Formula & Symmetry & System & Method & Calculated band gap [eV] \\
\hline
SnSi$_3$ & P$\bar{4}$m2 & - & DFT-r2SCAN & 0.39 \\
Sr$_3$RbAsSe$_2$ & P4/mmm & - & DFT-PBEsol & 0.00 \\
CuAg$_3$I$_4$ & P$\bar{4}$3m & - & DFT-PBE & 1.10 \\
Li$_7$AuO$_4$ & R$\bar{3}$m & 4 GPa & PBE0@PBE & 4.79 \\